Computed values

| Crystal | Space group | Theory | Result |
|---|---|---|---|
| TiPdAuAl | F-43m | r2SCAN | interband contribution to ε2 at 0.5 eV 26; interband contribution to ε2 at 0.75 eV 39; interband contribution to ε2 at 1 eV 32; interband contribution to ε2 at 1.25 eV 18; interband contribution to ε2 at 1.5 eV 14; interband contribution to ε2 at 2 eV 12 |
| Ag2Ni2PtO6 | C2/m | HSE06 | largest unsigned sphere-projected magnetic moment among nickel sites 1.44 μ_B; largest unsigned sphere-projected magnetic moment among silver sites 0.18 μ_B; largest unsigned sphere-projected magnetic moment among oxygen sites 0.10 μ_B |